Calculated properties

1. Nb1 O5 Ta1 [P1, #1]: r2SCAN average nearest-neighbor distance around Nb (CN = 5) 1.978 Å
2. Nb1 O10 Ta2 V1 [Pm, #6]: PBEsol average nearest-neighbor distance around Nb (CN = 5) 1.920 Å, average nearest-neighbor distance around V (CN = 5) 1.806 Å